First-principles data

r2SCAN+U gives CaNi2O4 (C2/m) a nearest neighbours (Ni–O) of 1.84 Å and a nearest neighbours (Ca–O) of 2.14 Å. DFT (r2SCAN) gives SrCeO3 (#62) an electrons per atom (filled shells, Ce 5d) of 1.5, a band centre from the valence band top (filled shells, Ce 5d) of -2.14 eV, an electrons per atom (filled shells, Ce 4f) of 0.9, a band centre from the valence band top (filled shells, Ce 4f) of -0.83 eV, an electrons per atom (filled shells, O 2p) of 4.9 and a band centre from the valence band top (filled shells, O 2p) of -1.29 eV. DFT (r2SCAN) predicts that Y2AuO4 (I4/mmm) has a wavelength (dip in reflectance) of 540 nm and a reflectance (dip in reflectance) of 5 %. r2SCAN+U gives Ba3Fe2ZrO8 (#164) a bulk modulus of 100 GPa.